Computed values

When TaGe (F-43m, No. 216) is calculated with GGA-PBE, the density of states within about 0.2 eV of the Fermi energy is 0.828 states/eV per atom and the average Fermi velocity is 3.788 10⁵ m/s.
When TiMo7 (C2/m, No. 12) ([001] axis strained uniaxially by -3%) is calculated with revPBE, the density of states within about 0.2 eV of the Fermi energy is 0.515 states/eV per atom.
When Fe2Co2PtNi3 (P4mm, No. 99) ([001] axis strained uniaxially by -2%) is calculated with GGA-PBE, the density of states within about 0.2 eV of the Fermi energy is 0.704 states/eV per atom, the spin polarization ratio near the Fermi energy is -51.82 %, the maximum local spin moment is 2.911 Bohr magnetons, the energy difference ΔE with respect to the unstrained lattice is 2.315 meV per atom and the tension-positive uniaxial stress is -2.986 GPa.
When B2 PdIn is calculated with GGA-PBE, the density of states within about 0.2 eV of the Fermi energy is 0.382 states/eV per atom, the average Fermi velocity is 9.308 10⁵ m/s, the VRH shear modulus G is 27.92 GPa, the E_Hill is 77.42 GPa, the C11 is 132.1 GPa and the C12 is 104.4 GPa.
We ran r2SCAN meta-GGA on Ca2Sc2CAs2 (P-6m2, No. 187) (fixed Sr2Sc2CAs2 cell) (remark: doubtful) and found that its density of states within about 0.2 eV of the Fermi energy is 0.107 states/eV per atom.
When SrLi2Si2 (I4/mmm, No. 139) is calculated with PBE+D3(BJ), the density of states within about 0.2 eV of the Fermi energy is 0.376 states/eV per atom.
We ran GGA-PBE on C15 ZrFe2 and found that its density of states within about 0.2 eV of the Fermi energy is 0.761 states/eV per atom, its spin polarization ratio near the Fermi energy is -15.08 % and its maximum local spin moment is 1.874 Bohr magnetons. Measurements on it find an ordered moment of 1.56 μB (MgCu2 type, for Fe).
We ran r2SCAN meta-GGA on hcp Ru ((0001)-plane biaxial strain: -0.5%) and found that its density of states within about 0.2 eV of the Fermi energy is 0.727 states/eV per atom and its average Fermi velocity is 7.342 10⁵ m/s.
When TiCu (P-6m2) (at 5 GPa) is calculated with GGA-PBE, the density of states within about 0.2 eV of the Fermi energy is 0.999 states/eV per atom and the average Fermi velocity is 3.078 10⁵ m/s.
We ran WC on a free-standing 2D crystal of NbWZrS6 (fixed NbWReS6 cell) and found that its density of states within about 0.2 eV of the Fermi energy is 0.417 states/eV per atom.
When Hf3CN2 (Immm, No. 71) (fixed Nb3CN2 cell) is calculated with GGA-PBE, the density of states within about 0.2 eV of the Fermi energy is 0.240 states/eV per atom, the polarization-averaged intraband plasma energy is 7.555 eV and the ρ_0λ averaged over transport directions is 8.835 10⁻¹⁶ Ω m².
We ran DFT-LDA on 1T-TiTe2 (P-3m1) (+2% biaxial strain in the (0001) plane) and found that its density of states within about 0.2 eV of the Fermi energy is 0.488 states/eV per atom, its average Fermi velocity is 4.111 10⁵ m/s, its energy difference ΔE with respect to the unstrained lattice is 6.816 meV per atom and its mean in-plane stress σ_∥ (positive = tensile) is 2.152 GPa.